DFT results

(100)-oriented orthorhombic ordered Ga0.8Al0.2P surface (Imm2), 5.8 Å thin film by DFT (PBEsol) -> theoretical band gap 0.45 eV